DFT results

RuTi$_{3}$ (space group Cmcm) was studied in GGA-PBEsol, where its density of electronic states g(E) within roughly 0.2 eV on either side of the Fermi level equals 1.015 states/eV per atom, its G$_{VRH}$ equals 59.27 GPa, its Young's modulus (Voigt–Reuss–Hill average) equals 158.3 GPa, its energy difference ΔE with respect to the Immm phase equals 39.67 meV per atom, its Poisson's ratio (Voigt–Reuss–Hill average) equals 0.335 and its polycrystalline longitudinal elastic wave velocity v$_{l}$ equals 5.976 km/s.
Within HISS, AlIn$_{2}$NSb$_{2}$ (space group I$\bar{4}$m2) is found to have a density of electronic states g(E) within roughly 0.2 eV on either side of the Fermi level of 0.057 states/eV per atom.
Within r²SCAN+rVV10, Pb$_{2}$CdAs$_{2}$ (space group R$\bar{3}$m) (using the CdSn$_{2}$As$_{2}$ cell parameters) is found to have a density of electronic states g(E) within roughly 0.2 eV on either side of the Fermi level of 0.232 states/eV per atom.
Within r²SCAN+D4, Au3Cu (space group I4/mmm) (+2.4% biaxial strain in the (100) plane, other dimensions held) is found to have a density of electronic states g(E) within roughly 0.2 eV on either side of the Fermi level of 0.275 states/eV per atom, an average Fermi velocity of 11.75 10⁵ m/s, an E$_{strain}$ of 17.36 meV per atom and a half-trace of the in-plane stress tensor (compression negative) of 6.760 GPa.
BiNi$_{6}$Sb (space group Cmmm) was studied in GGA-PBEsol, where its density of electronic states g(E) within roughly 0.2 eV on either side of the Fermi level equals 0.813 states/eV per atom.
Within rSCAN, In$_{2}$CuPtTi$_{2}$ (space group P$\bar{6}$m2) is found to have a density of electronic states g(E) within roughly 0.2 eV on either side of the Fermi level of 0.756 states/eV per atom.
Within PBEsol+D3(BJ), Al$_{3}$Si (space group Pm$\bar{3}$m) (remark: doubtful) is found to have a density of electronic states g(E) within roughly 0.2 eV on either side of the Fermi level of 0.423 states/eV per atom and an average Fermi velocity of 10.01 10⁵ m/s.
Within optB86b-vdW, GaRh$_{2}$Mn (space group Fm$\bar{3}$m) is found to have a density of electronic states g(E) within roughly 0.2 eV on either side of the Fermi level of 0.670 states/eV per atom, an average Fermi velocity of 2.164 10⁵ m/s, a spin polarisation in the vicinity of the Fermi level of 84.96 % and a maximum atom-resolved spin moment of 3.386 μ_B.